crystal  case  method  result
CNC adsorbed on Co(0001)  -  rev-vdW-DF2  shortest adsorbate-to-substrate C–Co bond distance 1.88 angstrom; shortest adsorbate-to-substrate N–Co bond distance 2.07 angstrom; adsorbate C–N bond length 1.36 angstrom
CO on bare CoSi2(111) terminated by a Si-Co-Si trilayer  molecularly adsorbed at 0.91 per nm²  rev-vdW-DF2  shortest C(adsorbate)-Co(surface) bond length 1.75 angstrom
CH3CO on Al/Co-terminated CoAl(110)  -  rev-vdW-DF2  shortest adsorbate-to-substrate C–Co bond distance 1.87 angstrom; shortest adsorbate-to-substrate O–Al bond distance 1.89 angstrom; shortest adsorbate-to-substrate O–Co bond distance 2.04 angstrom; adsorbate C–H bond length 1.10 angstrom; d(C–C) in the adsorbate 1.51 angstrom; adsorbate C–O bond length 1.37 angstrom
CH2N on Co/Si-terminated CoSi(100)  -  rev-vdW-DF2  shortest adsorbate-to-substrate C–Co bond distance 2.04 angstrom; shortest adsorbate-to-substrate N–Si bond distance 1.84 angstrom; shortest adsorbate-to-substrate N–Co bond distance 1.94 angstrom; adsorbate C–H bond length 1.09 angstrom; adsorbate C–N bond length 1.38 angstrom